First-principles data

[r2SCAN+U] Co2FeSnO6 [R3, #146]: mean phonon frequency (Co) = 271 cm-1, mean phonon frequency (Fe) = 248 cm-1, mean phonon frequency (Sn) = 205 cm-1, mean phonon frequency (O) = 464 cm-1
[r2SCAN+rVV10] Al3AsTe3 [Cm], at 600 K: frequency below which heat is carried in 100 nm grains (50%) = 59 cm-1, frequency below which heat is carried in 100 nm grains (90%) = 105 cm-1
[r2SCAN] TaNiB2 [Pnma, #62]: rms displacement at 298 K (Ta, a) = 0.051 Å, rms displacement at 298 K (Ta, b) = 0.046 Å, rms displacement at 298 K (Ta, c) = 0.047 Å, rms displacement at 298 K (Ni, a) = 0.052 Å, rms displacement at 298 K (Ni, b) = 0.060 Å, rms displacement at 298 K (Ni, c) = 0.051 Å
[HSE06+SOC] SrTeS2 [C2/c]: undoped Seebeck coefficient with scattering by density of states (900 K) = -794 μV/K